a 4-atom Co cluster on TiN(111), with a full layer of F in the places of the next N, lowest form found, unreacted with the surface
functional: RPBE
remark: the same calculation in r2SCAN+rVV10 missed its lab check; rests on an intact structure that is metastable against reacting with the surface; an idealized termination
island binding energy per atom with respect to well-separated adatoms (> 0 if bound): 1.09 eV
dissociation energy for loss of one atom as an isolated adatom: 1.91 eV
formation energy per atom relative to the bulk metal: 2.51 eV
mean adsorption energy per atom relative to free atoms (positive = exothermic): 1.84 eV
fragmentation energy into adsorbed clusters of 2 and 2 atoms: 2.30 eV

a 5-atom In cluster on Ru(0001), lowest form found, unreacted with the surface
functional: RPBE
remark: the same calculation in r2SCAN+rVV10 missed its lab check; a larger cell may hold a lower, longer shape
island binding energy per atom with respect to well-separated adatoms (> 0 if bound): 0.04 eV
dissociation energy for loss of one atom as an isolated adatom: 0.07 eV
mean adsorption energy per atom relative to free atoms (positive = exothermic): 2.74 eV
fragmentation energy into adsorbed clusters of 3 and 2 atoms: 0.07 eV

In_3 on the (101) surface of α-cristobalite SiO2 bearing 4.9 F atoms per nm², lowest-lying isomer found, unreacted with the support
functional: DFT-PBEsol
remark: the same calculation in r2SCAN+rVV10 missed its lab check; rests on an intact structure that is metastable against reacting with the surface
island binding energy per atom with respect to well-separated adatoms (> 0 if bound): 0.99 eV
dissociation energy for loss of one atom as an isolated adatom: 1.67 eV
mean adsorption energy per atom relative to free atoms (positive = exothermic): 1.16 eV

Au_4 cluster on the clean TiC(100) surface, lowest-lying isomer found, unreacted with the support
functional: r2SCAN+rVV10
remark: this method missed its lab check
island binding energy per atom with respect to well-separated adatoms (> 0 if bound): 0.66 eV
dissociation energy for loss of one atom as an isolated adatom: 0.69 eV
formation energy per atom relative to the bulk metal: 0.72 eV
mean adsorption energy per atom relative to free atoms (positive = exothermic): 3.09 eV
fragmentation energy into adsorbed clusters of 2 and 2 atoms: 1.36 eV

Pt_4 on fully CH3-terminated Si(111) (one CH3 on each top Si atom), lowest-lying isomer found, unreacted with the support
functional: rev-vdW-DF2
remark: the same calculation in r2SCAN+rVV10 missed its lab check; includes a reaction with the surface; rests on an intact structure that is metastable against reacting with the surface
island binding energy per atom with respect to well-separated adatoms (> 0 if bound): -0.84 eV

a 3-atom Mo cluster on hydroxylated monoclinic HfO2(-111), with 2.3 terminal OH and 2.3 bridging OH per nm², lowest form found, unreacted with the surface
functional: DFT-PBEsol
remark: the same calculation in r2SCAN+rVV10 missed its lab check; may include a change of the surface itself; a cluster reacted with the surface in this method
island binding energy per atom with respect to well-separated adatoms (> 0 if bound): 1.91 eV
dissociation energy for loss of one atom as an isolated adatom: 2.74 eV
formation energy per atom relative to the bulk metal: 3.21 eV
mean adsorption energy per atom relative to free atoms (positive = exothermic): 3.91 eV

W_4/c-TaN(100) (clean surface, distorted cubic substrate), lowest-lying isomer found, unreacted with the support
functional: DFT-PBEsol
remark: the same calculation in r2SCAN+rVV10 missed its lab check; rests on an intact structure that is metastable against reacting with the surface; a soft, vacancy-free slab, unlike the real crystal
island binding energy per atom with respect to well-separated adatoms (> 0 if bound): 1.84 eV
dissociation energy for loss of one atom as an isolated adatom: 3.15 eV
formation energy per atom relative to the bulk metal: 2.23 eV
mean adsorption energy per atom relative to free atoms (positive = exothermic): 6.92 eV
fragmentation energy into adsorbed clusters of 2 and 2 atoms: 3.09 eV

a 5-atom Pd cluster on monolayer WSe2, lowest form found, unreacted with the surface
functional: rev-vdW-DF2
remark: the same calculation in r2SCAN+rVV10 missed its lab check
island binding energy per atom with respect to well-separated adatoms (> 0 if bound): 0.44 eV
dissociation energy for loss of one atom as an isolated adatom: 0.79 eV
formation energy per atom relative to the bulk metal: 1.62 eV
mean adsorption energy per atom relative to free atoms (positive = exothermic): 2.40 eV
fragmentation energy into adsorbed clusters of 3 and 2 atoms: 1.37 eV

Mn_2 cluster on monolayer WS2, lowest-lying isomer found, unreacted with the support
functional: DFT-PBEsol
remark: the same calculation in r2SCAN+rVV10 missed its lab check; rests on an intact structure that is metastable against reacting with the surface; its magnetic state differs between methods
island binding energy per atom with respect to well-separated adatoms (> 0 if bound): 0.69 eV
dissociation energy for loss of one atom as an isolated adatom: 1.38 eV
mean adsorption energy per atom relative to free atoms (positive = exothermic): 1.71 eV

Ir_2 cluster on monolayer MoS2, lowest-lying isomer found, unreacted with the support
functional: DFT-PBEsol
remark: the same calculation in r2SCAN+rVV10 missed its lab check; rests on an intact structure that is metastable against reacting with the surface
island binding energy per atom with respect to well-separated adatoms (> 0 if bound): 0.68 eV
dissociation energy for loss of one atom as an isolated adatom: 1.36 eV
formation energy per atom relative to the bulk metal: 3.61 eV
mean adsorption energy per atom relative to free atoms (positive = exothermic): 4.76 eV

Au 2-atom cluster on the bare (001) face of tetragonal W2N (β-Mo2N-type), lowest-lying isomer found, unreacted with the support
functional: DFT-PBEsol
remark: the same calculation in r2SCAN+rVV10 missed its lab check; the surface is metastable, as it has a lower form
island binding energy per atom with respect to well-separated adatoms (> 0 if bound): -0.64 eV
dissociation energy for loss of one atom as an isolated adatom: -1.27 eV
formation energy per atom relative to the bulk metal: 0.17 eV
mean adsorption energy per atom relative to free atoms (positive = exothermic): 3.56 eV

Mn_4 on monolayer h-BN, lowest-lying isomer found, unreacted with the support
functional: rev-vdW-DF2
remark: the same calculation in r2SCAN+rVV10 missed its lab check; the flat form may be barely stable, or a saddle; its magnetic state differs between methods
island binding energy per atom with respect to well-separated adatoms (> 0 if bound): 0.95 eV
dissociation energy for loss of one atom as an isolated adatom: 1.76 eV
mean adsorption energy per atom relative to free atoms (positive = exothermic): 1.11 eV
fragmentation energy into adsorbed clusters of 2 and 2 atoms: 2.31 eV

platinum cluster containing 4 atoms, supported on tungsten(110), lowest-lying isomer found, unreacted with the support
functional: DFT-PBEsol
remark: the same calculation in r2SCAN+rVV10 missed its lab check
island binding energy per atom with respect to well-separated adatoms (> 0 if bound): 0.17 eV
dissociation energy for loss of one atom as an isolated adatom: 0.30 eV
formation energy per atom relative to the bulk metal: -0.85 eV
fragmentation energy into adsorbed clusters of 2 and 2 atoms: 0.48 eV

tungsten cluster containing 5 atoms, supported on platinum(111), lowest-lying isomer found, unreacted with the support
functional: RPBE
remark: the same calculation in r2SCAN+rVV10 missed its lab check; rests on an intact structure that is metastable against reacting with the surface
island binding energy per atom with respect to well-separated adatoms (> 0 if bound): 0.32 eV
dissociation energy for loss of one atom as an isolated adatom: 0.37 eV
formation energy per atom relative to the bulk metal: 1.44 eV
mean adsorption energy per atom relative to free atoms (positive = exothermic): 6.21 eV
fragmentation energy into adsorbed clusters of 3 and 2 atoms: 1.25 eV

a 2-atom Bi cluster on Cu(100), lowest form found, unreacted with the surface
functional: r2SCAN+rVV10
remark: this method missed its lab check
island binding energy per atom with respect to well-separated adatoms (> 0 if bound): 0.09 eV
dissociation energy for loss of one atom as an isolated adatom: 0.19 eV
mean adsorption energy per atom relative to free atoms (positive = exothermic): 3.48 eV

supported cluster of 4 platinum atoms on bare β-Mo2N(001), lowest-lying isomer found, unreacted with the support
functional: DFT-PBEsol
remark: the same calculation in r2SCAN+rVV10 missed its lab check; a much lower form may have been missed
island binding energy per atom with respect to well-separated adatoms (> 0 if bound): -0.14 eV
formation energy per atom relative to the bulk metal: 0.13 eV

Bi2 cluster adsorbed on graphene, lowest-lying isomer found, unreacted with the support
functional: DFT-PBEsol
remark: the same calculation in r2SCAN+rVV10 missed its lab check
island binding energy per atom with respect to well-separated adatoms (> 0 if bound): 1.54 eV
dissociation energy for loss of one atom as an isolated adatom: 3.09 eV
mean adsorption energy per atom relative to free atoms (positive = exothermic): 1.58 eV

Sb_3 cluster on the clean AlN(10-10) surface, lowest-lying isomer found, unreacted with the support
functional: r2SCAN+rVV10
remark: this method missed its lab check
island binding energy per atom with respect to well-separated adatoms (> 0 if bound): 0.70 eV
dissociation energy for loss of one atom as an isolated adatom: 0.68 eV
mean adsorption energy per atom relative to free atoms (positive = exothermic): 3.01 eV

copper cluster containing 5 atoms, supported on molybdenum(110), lowest-lying isomer found, unreacted with the support
functional: r2SCAN+rVV10
remark: this method missed its lab check
island binding energy per atom with respect to well-separated adatoms (> 0 if bound): 0.30 eV
dissociation energy for loss of one atom as an isolated adatom: 0.41 eV
formation energy per atom relative to the bulk metal: 0.08 eV
mean adsorption energy per atom relative to free atoms (positive = exothermic): 4.05 eV
fragmentation energy into adsorbed clusters of 3 and 2 atoms: 0.61 eV

a 5-atom Cu cluster on bare ZrN(100), lowest form found, unreacted with the surface
functional: r2SCAN+rVV10
remark: this method missed its lab check
island binding energy per atom with respect to well-separated adatoms (> 0 if bound): 0.78 eV
formation energy per atom relative to the bulk metal: 0.88 eV
mean adsorption energy per atom relative to free atoms (positive = exothermic): 3.26 eV
fragmentation energy into adsorbed clusters of 3 and 2 atoms: 1.71 eV

Sb_3 cluster on the clean GaN(10-10) surface, lowest-lying isomer found, unreacted with the support
functional: r2SCAN+rVV10
remark: this method missed its lab check
island binding energy per atom with respect to well-separated adatoms (> 0 if bound): 0.65 eV
dissociation energy for loss of one atom as an isolated adatom: 0.50 eV
mean adsorption energy per atom relative to free atoms (positive = exothermic): 3.02 eV